Simulation summary

Formula & Space group & System & Method & Remark & Cl dopant offset from the lattice site at q = +3 [Å] & Cl dopant offset from the lattice site at q = +2 [Å] \\
\hline
B4C & Cm & Cl on C's site, on the 2a site with 4 B neighbours at a mean 1.56 Å & hybrid DFT (HSE06) & this charge state isn't settled & 0.30 & 0.30 \\